bare Ru(0001), reaction Hf(NMe2)4 → Hf(NMe2)3* + NMe2* (Hf(NMe2)4 = tetrakis(dimethylamido)hafnium) at a full inhibitor layer of hexafluoroacetylacetone (enol) (bound by Hhfac → C5HO2F6* + ½ H2; 2.5 per nm²), 1.57 nm² cell by r²SCAN+rVV10 (remark: an unconfirmed saddle; the inhibitors move aside, over an unknown barrier) -> partial charge of the reacting Ru atom at the transition state from Bader analysis 0.15 e, partial charge of the reacting Hf atom at the transition state from Bader analysis 2.37 e, partial charge of the reacting N atom at the transition state from Bader analysis -1.11 e